When zinc blende ZnO with Co on 16.7% of the cation sites (stress-free, one quasi-random Zn40Co8O48 cell) is calculated with r²SCAN+rVV10 (remark: an electronic state is unsure), the average Bader charge per Zn atom is 1.28 e, the average Bader charge per Co atom is 1.27 e and the average Bader charge per O atom is -1.28 e.

We ran r²SCAN+rVV10 on layered hexagonal ZnO with Al donors on 8.33% of the cation sublattice and compensating metal-site vacancies on 4.17% of it, flat layers imposed (0 GPa, Zn42Al4O48 quasirandom supercell, single configuration) and found that its average Bader charge per Zn atom is 1.31 e, its average Bader charge per Al atom is 2.58 e and its average Bader charge per O atom is -1.36 e.

We ran r²SCAN+rVV10 on rocksalt-structured Zn0.67Mg0.33O with substitutional Ce (2.08% of cation sites) and charge-compensating cation vacancies (2.08% of cation sites) (0 GPa, Zn30Mg16CeO48 quasirandom supercell, single configuration) and found that its average Bader charge per Zn atom is 1.32 e, its average Bader charge per Mg atom is 1.75 e, its average Bader charge per Ce atom is 2.27 e and its average Bader charge per O atom is -1.46 e.

When sphalerite-structure ZnO:Mn (16.7 at.% of cations) (0 GPa, Zn40Mn8O48 quasirandom supercell, single configuration) is calculated with r²SCAN+rVV10 (remark: an electronic state is unsure), the average Bader charge per Zn atom is 1.28 e, the average Bader charge per Mn atom is 1.43 e and the average Bader charge per O atom is -1.30 e.

When sphalerite-structure ZnO:(Na,Al) with 25 at.% Na and 25 at.% Al relative to all cations (0 GPa, Zn24Na12Al12O48 quasirandom supercell, single configuration) is calculated with r²SCAN+rVV10, the average Bader charge per Zn atom is 1.27 e, the average Bader charge per Al atom is 2.56 e, the average Bader charge per Na atom is 0.85 e and the average Bader charge per O atom is -1.49 e.